DFT results

1. alpha-Al2O3 in #167, Pt_{Al} center, charge -1, spin 1, about C3 symmetry, nucleus: O with 4 Al at 1.85 to 1.99 Å, 4.8 Å from the atom with the most spin, mean of 3 alike: HSE06 hybrid DFT ¹⁷O hyperfine coupling (Axx + Ayy + Azz)/3 -1.59 MHz, ¹⁷O anisotropic HFCC A_aniso (A∥ = A_iso + 2A_aniso) -0.46 MHz, CQ(¹⁷O) 2.84 MHz, ηQ 0.44, N↑ − N↓ in the atom's Voronoi cell 0.005 electrons, p contribution to the site's PAW-sphere spin magnetisation 0.003 electrons
2. HfZrO4 in Pc, Sr on Hf's site next to Sr on Hf's site, polar orthorhombic phase, Hf and Zr in alternate (001) planes, charge -1, spin 1/2, about C1 symmetry, nucleus: O with 1 O at 2.06 Å, 2 Hf at 2.16 to 2.28 Å and 2 Zr at 2.16 to 2.38 Å, 2.06 Å from the atom with the most spin: HSE06 hybrid DFT (remark: this charge is never the stable one) ¹⁷O hyperfine coupling (Axx + Ayy + Azz)/3 -79.1 MHz, ¹⁷O anisotropic HFCC A_aniso (A∥ = A_iso + 2A_aniso) -60.7 MHz, CQ(¹⁷O) -5.70 MHz, ηQ 0.23, N↑ − N↓ in the atom's Voronoi cell 0.368 electrons, integrated s spin density inside the atomic PAW sphere 0.012 electrons
3. beta-Ga2O3 in #12, Al_{Ga}–Ti_{Ga} complex, charge 0, spin 1/2, on the Ga site with 6 O at a mean 2.00 Å and the Ga site with 6 O at a mean 2.00 Å, about C1 symmetry, nucleus: O with 2 Ga at 1.82 to 1.93 Å and 1 Ti at 2.01 Å, 2.01 Å from the atom with the most spin: PBEsol on HSE06 geometries ¹⁷O hyperfine coupling (Axx + Ayy + Azz)/3 0.64 MHz, ¹⁷O anisotropic HFCC A_aniso (A∥ = A_iso + 2A_aniso) -1.75 MHz, N↑ − N↓ in the atom's Voronoi cell 0.014 electrons
4. o-HfO2 in #29, Ta_{Hf} center, charge -1, spin 1, about C1 symmetry, nucleus: O with 3 Hf at 2.03 to 2.14 Å, 3.54 Å from the atom with the most spin: r2SCAN on HSE06 geometries (remark: the electron may be partly the host's own; in a test radical the isotropic part was over 25% off the all-electron value) ¹⁷O hyperfine coupling (Axx + Ayy + Azz)/3 -5.79 MHz, ¹⁷O anisotropic HFCC A_aniso (A∥ = A_iso + 2A_aniso) -1.09 MHz
5. monoclinic ZrO2 in P21/c, In on Zr's site, charge 0, spin 1/2, about C1 symmetry, nucleus: O with 3 Zr at 2.10 to 2.17 Å and 1 O at 2.33 Å, 2.33 Å from the atom with the most spin: r2SCAN on HSE06 geometries (remark: a lower, rearranged state exists; in a test radical the isotropic part was over 25% off the all-electron value) ¹⁷O hyperfine coupling (Axx + Ayy + Azz)/3 -58.1 MHz, ¹⁷O anisotropic HFCC A_aniso (A∥ = A_iso + 2A_aniso) -47.7 MHz
6. rutile (O2Ti), Fe_{Ti} center, charge -1, spin 5/2, about D2h symmetry, nucleus: O with 2 Ti at 1.90 to 1.91 Å and 1 Fe at 2.02 Å, 2.02 Å from the atom with the most spin, mean of 2 alike: DD-PBE0 on HSE06 geometries ¹⁷O hyperfine coupling (Axx + Ayy + Azz)/3 -11.8 MHz, ¹⁷O anisotropic HFCC A_aniso (A∥ = A_iso + 2A_aniso) -1.63 MHz, CQ(¹⁷O) -2.04 MHz, N↑ − N↓ in the atom's Voronoi cell 0.080 electrons
7. α-quartz O2Si, Ga_{Si}–Ge_{Si} complex, charge +1, spin 1, about C1 symmetry, nucleus: O with 2 Si at 1.59 to 1.64 Å, 4.88 Å from the atom with the most spin: PBEsol on HSE06 geometries (remark: not a gapped ground state in this method) ¹⁷O hyperfine coupling (Axx + Ayy + Azz)/3 -0.63 MHz, ¹⁷O anisotropic HFCC A_aniso (A∥ = A_iso + 2A_aniso) -6.25 MHz, CQ(¹⁷O) -4.74 MHz, N↑ − N↓ in the atom's Voronoi cell 0.077 electrons
8. wurtzite OZn, Li_{Zn}–Na_{Zn} complex, charge -1, spin 1/2, about C1 symmetry, nucleus: O with 1 Li at 1.93 Å and 3 Zn at 1.93 to 1.95 Å, 2.92 Å from the atom with the most spin: r2SCAN on HSE06 geometries (remark: in a test radical the isotropic part was over 25% off the all-electron value) ¹⁷O hyperfine coupling (Axx + Ayy + Azz)/3 -11.9 MHz, ¹⁷O anisotropic HFCC A_aniso (A∥ = A_iso + 2A_aniso) -12.6 MHz